{"formula": "β-cuprous aluminate", "xc": "B1WC", "calculated band gap [eV]": 2.00}
{"formula": "C₂NbSc", "sg": "R3̄m, no. 166", "xc": "HSE06", "calculated band gap [eV]": 0.00}
{"formula": "C₆MoNb₂TaTi₂", "sg": "C2, no. 5", "xc": "HSE06", "calculated band gap [eV]": 0.00}
{"formula": "CoFeSiTi", "sg": "F4̄3m, no. 216", "case": "+1.5% (001) biaxial strain", "xc": "PBEsol+DMFT", "calculated band gap [eV]": 0.00}
{"formula": "C₆Si₃TaZr₂", "sg": "P3m1, no. 156", "xc": "MN12-SX", "calculated band gap [eV]": 0.00}
{"formula": "Ag₂Br₄Pb", "sg": "C2/m, no. 12", "case": "+1.5% equibiaxial strain in (010), other strain components zero", "xc": "PBEsol", "calculated band gap [eV]": 2.28}
{"formula": "Ga₃NO₃", "sg": "R3̄m, no. 166", "case": "lattice fixed to that of Al₃NO₃", "xc": "r²SCAN+rVV10", "calculated band gap [eV]": 3.29}
{"formula": "GeHf₃O₈", "sg": "P4̄3m, no. 215", "xc": "DD-RSH-CAM", "calculated band gap [eV]": 7.14}
{"formula": "Al₂InP₃", "sg": "P6₃22, no. 182", "case": "-3.6% equibiaxial strain in (101̄0), other strain components zero", "xc": "TM", "calculated band gap [eV]": 0.00}
{"formula": "Fe₈MoW", "sg": "Cmmm, no. 65", "xc": "r2SCAN", "calculated band gap [eV]": 0.00}
{"formula": "PdZnZr₂", "sg": "P4/mmm, no. 123", "xc": "PBEsol", "calculated band gap [eV]": 0.00}
{"formula": "FeHf₂Mn₃", "sg": "R3̄m, no. 166", "xc": "OFR2", "calculated band gap [eV]": 0.00}